{"compound": "near-interface Si vacancy in Si3N4/Si(111)", "system": "in Si, 1.7 Å from interface 1, site coordinated by 4 Si, E_F at the Si VBM, chemical potential referenced to Si", "method": "DFT-r2SCAN", "remark": "one site in one model; the defect moves or rebonds away from this site; not checked against measurements", "E_form(q = +2) [eV]": 2.93, "E_form(q = +1) [eV]": 2.76, "E_form(q = 0) [eV]": 1.90}
{"compound": "interstitial N near the interface of HfO2/SiO2 on Si(001) (model 2)", "system": "0.3 Å into the amorphous SiO2 from interface 3, the second interface of SiO2 with HfO2, bonded to 1 Hf + 1 O + 1 Si at charge 0, bonded to 1 O + 2 Si at charge -1, Fermi level at the VBM of Si, against N2 molecules", "method": "HISS", "remark": "one site in one model; its depth differs with its charge; not checked against measurements", "E_form(q = -1) [eV]": 3.47}
{"compound": "Hf(HF)(NH)F2 on Hf/N-terminated HfN(100)", "method": "rev-vdW-DF2", "remark": "this method missed its lab check; some starts fell apart, so it may be short-lived", "formation energy referenced to solid Hf and gas-phase HF, NH3 and H2 [eV]": -6.16}
{"compound": "fluorine substituting for oxygen in amorphous gallium zinc oxide with Ga:Zn = 2:1", "system": "O site originally coordinated by two Ga (1.81, 1.88 Å) and one Zn (1.99 Å), Fermi level at the CBM, referenced to ½F2 and ½O2", "method": "DFT-HSE06", "remark": "a learned potential made the glass; not checked against measurements; one site in one model; includes a lasting rearrangement of the glass", "E_form, charge state +1 [eV]": 0.01}
{"compound": "CHCCHCCHC adsorbed on Rh(100)", "method": "r2SCAN+rVV10//rev-vdW-DF2", "remark": "the same calculation in rev-vdW-DF2 missed its lab check", "formation energy relative to CH4(g) and H2(g) [eV]": 6.08}
{"compound": "BOC(CF3)(CHC(CF3)(O)) on the (100) surface of iridium", "method": "r2SCAN+rVV10//rev-vdW-DF2", "remark": "the same calculation in rev-vdW-DF2 missed its lab check", "ΔE_form against gas-phase BH3, H2O, CH4, HF and H2 [eV]": 5.55}
{"compound": "interstitial H near the interface of nitrided SiO2 on 4H-SiC(11-20)", "system": "4.9 Å into the amorphous SiO2 from interface 2, bonded to 1 O at charge +1, bonded to 1 Si at charge -1, Fermi level at the VBM of 4H-SiC, against H2 molecules", "method": "DFT-HSE06", "remark": "one site in one model; its depth differs with its charge; not checked against measurements", "E_form(q = -1) [eV]": 4.01}
{"compound": "near-interface In vacancy at Al2O3 on cation-terminated In0.5Ga0.5As(001)", "system": "9.3 Å into the In0.5Ga0.5As from interface 2, the lower cation-terminated (001) face of In0.5Ga0.5As against Al2O3, at a site bonded to 4 As, Fermi level at the VBM of In0.5Ga0.5As, against tetragonal In", "method": "HISS", "remark": "one site in one model; the defect moves or rebonds away from this site; not converged with the cell's size; a hybrid's energy for a metal is a doubtful reference; not checked against measurements", "E_form(q = 0) [eV]": 4.38}